Calculated properties

At the GGA-PBE level, CaNiSi2O6 (C2/c) shows a maximum atomic magnetic moment μ_max of 1.60 μB, a magnetic polarization J of 0.00 T and an E(lowest non-FM order) − E(FM) of -6 meV per magnetic atom.

According to r2SCAN meta-GGA, LaMgAl (Imma) has an E_form of -0.3 eV per atom.